## bare Cu(111), reaction [I]* + HfCl4 → Cl* + [I]HfCl3 at a full inhibitor layer of iodoethane (bound by EtI → C2H5* + I*; 2.7 per nm²), 1.48 nm² cell, gas at 10 Pa
transition-state theory on rev-vdW-DF2//r2SCAN+rVV10 results
remark: not checked against measurements; from a constrained structure, not a true saddle; the products lie above the transition state; the top may be a constrained point on the way into the layer; with estimated vibrations
log10 of the net rate per site in s⁻¹ at 150 °C, ignoring competing reactions: -6.9
log10 of the net rate per site in s⁻¹ at 250 °C, ignoring competing reactions: -4.7
log10 of the net rate per site in s⁻¹ at 350 °C, ignoring competing reactions: -3.2

## amorphous Ta2O5 with 4.7 OH/nm², reaction O-H* + HfCl4 → O-HfCl3* + HCl at a full inhibitor layer of acetylacetone (enol) (bound by Hacac + OH* → C5H7O2* + H2O; 3.1 per nm²), less one molecule per cell,, 1.27 nm² cell, gas at 10 Pa
transition-state theory on rev-vdW-DF2//r2SCAN+rVV10 results
remark: not checked against measurements; from a constrained structure, not a true saddle; one patch of a glass that a learned potential made; the slab has a lower form; with estimated vibrations
log10 of the net rate per site in s⁻¹ at 150 °C, ignoring competing reactions: 4.0
log10 of the net rate per site in s⁻¹ at 250 °C, ignoring competing reactions: 4.1
log10 of the net rate per site in s⁻¹ at 350 °C, ignoring competing reactions: 4.1

## amorphous SiO2 with 4.1 OH/nm², reaction O-[C5H15N2Si]* + MoO2Cl2 → O-MoOCl2(O[C5H15N2Si])* at a full inhibitor layer of tris(dimethylamino)(methyl)silane (bound by SiMe(NMe2)3 + H* → SiC5H15N2* + C2H7N; 1.4 per nm²), less one molecule per cell,, 1.45 nm² cell, gas at 10 Pa
transition-state theory on optB88-vdW//r2SCAN+rVV10 results
remark: not checked against measurements; one patch of a glass that a learned potential made; the product can fall back, so it assumes a further step that takes 1 s; the slab has a lower form; with estimated vibrations
log10 of the net rate per site in s⁻¹ at 250 °C, ignoring competing reactions: -13.6
log10 of the net rate per site in s⁻¹ at 400 °C, ignoring competing reactions: -12.9
log10 of the net rate per site in s⁻¹ at 550 °C, ignoring competing reactions: -13.2

## clean ruthenium (0001) surface, reaction Ru(EtCp)2 → C14H17Ru* + H* (by C-H scission; Ru(EtCp)2 = bis(ethylcyclopentadienyl)ruthenium) at a full inhibitor layer of methanethiol (bound by MeSH → CH3S* + ½ H2; 6.3 per nm²), less one molecule per cell,, 1.57 nm² cell, gas at 10 Pa
transition-state theory on r2SCAN+rVV10 results
remark: not checked against measurements; assumes that the H is carried off; with estimated vibrations
log10 of the net rate per site in s⁻¹ at 150 °C, ignoring competing reactions: -5.1
log10 of the net rate per site in s⁻¹ at 250 °C, ignoring competing reactions: -4.5
log10 of the net rate per site in s⁻¹ at 350 °C, ignoring competing reactions: -4.0